Calculated properties

compound	system	theory	remark	result
non-crystalline In–Ga–Zn oxide with [In]:[Ga]:[Zn] = 10:1:1	O atom (bonded to 3 In; 3.39 Å from the defect) at an O vacancy holding one H (charge -1; as H on metal; the missing O was bonded to 4 In; nearest metals In at 2.0 Å, In at 2.0 Å, In at 2.5 Å, In at 2.5 Å and Zn at 3.4 Å)	r²SCAN	such values missed their lab check; a learned potential made the glass; it may ionize in a larger cell; metals trap two of the electrons, and in HSE06 such forms are almost never as stable as charge +1	¹⁷O QCC (C_Q) 4.82 MHz; electric-field-gradient (EFG) asymmetry η 0.39
non-crystalline Ga-Zn oxide of metal composition Ga:Zn = 5:1	O atom (bonded to 2 Ga and 1 Zn; 2.87 Å from the defect) at an O vacancy with one H 2.1 Å away (charge -1; as H on metal; the missing O was bonded to 3 Ga; the metals nearest to the vacant site are Ga at 1.5 Å, Ga at 1.6 Å, Ga at 2.1 Å, Ga at 3.2 Å and Zn at 3.3 Å)	LAK on r²SCAN geometries	such values missed their lab check; a learned potential made the glass; metals trap two of the electrons	¹⁷O QCC (C_Q) 5.02 MHz